DFT results

DFT-r2SCAN predicts that an O atom (bonded to 3 Ga; 3.43 Å from the defect) at an O vacancy (charge +2; the missing O was bonded to 3 Ga; nearest metals Ga at 2.5 Å, Ga at 3.3 Å, Zn at 3.3 Å, Zn at 3.4 Å and Ga at 3.5 Å) in a-GaZnO (Ga:Zn = 2:1) (remark: such values missed their lab check; a learned potential made the glass; includes a lasting rearrangement of the glass) has a quadrupole coupling C_Q of ¹⁷O of 6.90 MHz and a field-gradient asymmetry η of 0.24. ωB97M-V/C-PCM//B3LYP-D4 predicts that the aqueous cleavage of the Si-H bond of Si(OH)-H on an edge of a ten-atom cage cut from silicon and capped with H, as on a (100) face (a cluster model of silicon) by HF2⁻ with NH4⁺ (reactants plus 3 explicit H2O, preformed etchant complex conc. 1 M, direct non-adduct route) (remark: this method missed its lab check; the change with temperature is unreliable) has a log10 of the Eyring rate per bond in s⁻¹ (80 °C, 1 mol/L of preassociated etchant) of -4.2. ωB97M-V/SMD//B3LYP-D4 predicts that the aqueous cleavage of the Si-N bond of SiF3-NHCH3 (a cluster model of SiCN) by water (helped by H3PO4) (3 further explicit waters, etchant at 1 mol/L, associative path) (remark: this method missed its lab check; the change with temperature is unreliable; ωB97M-V's Si-N barriers are far below those from measured etch rates) has a Gibbs energy barrier at 80 °C (largest rise from the reactants or any minimum reached first) of 59.8 kJ/mol, a log10 of the Eyring rate per bond in s⁻¹ (80 °C, 1 mol/L of etchant) of 4.0, a Gibbs energy barrier at 160 °C (largest rise from the reactants or any minimum reached first) of 57.2 kJ/mol and a log10 of the Eyring rate per bond in s⁻¹ (160 °C, 1 mol/L of etchant) of 6.1. rev-vdW-DF2//r²SCAN+rVV10 predicts that the reaction O-H* + Zr(NEtMe)4 → O-Zr(NEtMe)3* + HNEtMe (first ligand exchange) on a-InGaZnO$_{4}$ (6.9 OH/nm²) (computational cell spanning 1.16 nm^2) (remark: r2SCAN+rVV10 missed its lab check on barriers; no saddle was found; one patch of a glass that a learned potential made; the barrier from the intact adsorbed state is unknown; the path is probably at a poor site) has an overall barrier (largest rise from any state to a later one, desorption included) of 0.07 eV. HISS predicts that a Ta interstitial in beta-silicon nitride (total magnetic moment 0 μB for q = -1 and 1 μB for q = -2, metastable configuration at q = -1) (remark: one charge is never the lowest (negative U); a lower electronic state was found; the same atoms are lower as another defect) has a mass-weighted displacement ΔQ between the charge states (-1/-2) of 1.29 amu^½ Å and a largest displacement of an atom between the charge states (-1/-2) of 0.07 Å. DFT-r2SCAN gives an isolated [001] wire in vacuum, 0.64 nm in diameter, of ditantalum silicide (Ta$_{2}$Si) (space group I4/mcm) (Ta$_{6}$Si$_{4}$ per period, 10 atoms in total) a share of the bulk's bonds lost in the ideal cut (bonds of up to 3.16 Å) of 41 % and a share of undercoordinated atoms in the ideal cut of 100 %. r²SCAN+rVV10 predicts that the removal of one surface atom as SiF4(g) on rearranged amorphous SiO$_{2}$ surface with free OH at an adsorbed HF coverage of 4.1 nm⁻² (in-plane supercell area: 1.45 nm2) (remark: not checked against measurements; a rebuilt layer, which a real surface needn't reach; an upper bound; one patch of a glass that a learned potential made) has a removal energy (at the easiest site found, with any ligands taken from the surface) of 6.26 eV. HISS predicts that N substituting for O near the a-HfO$_{2}$/a-SiO$_{2}$ interface (1.3 Å into the amorphous HfO2 from interface 1, at a site bonded to 3 Hf, Fermi level at the VBM of amorphous HfO2, against N2 molecules and O2 molecules) (remark: one site in one model; not checked against measurements) has a formation energy (charge 0) of 5.47 eV and a formation energy (charge -1) of 8.09 eV.